DFT results

Q: What does DFT-PBEsol give for MgCdZn4O6 (P3m1) (+1% uniaxial strain parallel to [1-100])?
A: The calculated smallest valence-to-conduction band gap at the same k-point is 0.287 eV.

Task: estimate the DFT-PBE result for iron disilicide (FeSi2) (Fmmm).
Answer: D(E) averaged from about 0.4 eV below to about 0.4 eV above E_F 0.378 states/eV per atom and highest spin moment of any atom 1.159 Bohr magnetons